Computed values

Q: What does r2SCAN on HSE06 geometries give for the C$_\text{i}$-Ge$_\text{Si}$ associate in diamond cubic Si in Fd-3m, no. 227 (charge +1, spin 1/2, about Cs symmetry, nucleus: Si with 1 C at 1.77 Å and 2 Si at 2.29 Å, 1.77 Å from the atom with the most spin) (remark: sensitive to the k-mesh; rough, as it's sensitive to the k-mesh; the isotropic part lacks core polarization)?
A: The Si-29 contact hyperfine constant is 30.5 MHz and the anisotropic HF interaction constant b for ²⁹Si (defined by A∥ = a + 2b) is 0.52 MHz.